Calculated properties

When Ag2Al3 (space group P-3m1) is calculated with TM, the D(E) averaged from about 0.4 eV below to about 0.4 eV above EF is 0.315 states/eV per atom. When neutral Ge_Si (next to 3 Ge, 2 Si, 2 V and 3 W) in VWGeSi3 (space group Amm2) (supercell of 36 atoms) is calculated with HISS+SOC, the D(E) averaged from about 0.4 eV below to about 0.4 eV above EF is 0.251 states/eV per atom.